DFT results

crystal  case  theory  remark  Ga 2p chemical shift in binding energy, referenced to the average of all Ga sites in the defect-free film [eV]
amorphous ternary oxide containing indium and gallium in a mole ratio of 1 to 2  Ga atom (neighbours O at 1.78, 1.90 and 1.97 Å; H at 1.54 Å; nearest metal Ga at 2.94 Å; 1.54 Å from the defect) at an O vacancy with one H 4.3 Å away (charge +1; as H on metal; the missing O was bonded to 1 In and 2 Ga; the metals nearest to the vacant site are Ga at 1.9 Å, In at 2.0 Å, Ga at 2.3 Å, In at 2.9 Å and Ga at 3.5 Å)  HSE06 ΔSCF on r2SCAN geometries  not checked against measurements; a learned potential made the glass; without the cell's charged background, about 0.2 eV higher per unit of positive charge  -0.05
amorphous form of Ga2O3  Ga atom (neighbours O at 1.81, 1.87 and 1.90 Å; H at 1.59 Å; nearest metal Ga at 3.12 Å; 1.59 Å from the defect) at an O vacancy holding one H (charge +1; as H on metal; the missing O was bonded to 3 Ga; nearest metals Ga at 2.0 Å, Ga at 2.0 Å, Ga at 2.2 Å, Ga at 3.1 Å and Ga at 3.3 Å)  r2SCAN ΔSCF  not checked against measurements; a learned potential made the glass; without the cell's charged background, about 0.2 eV higher per unit of positive charge  0.01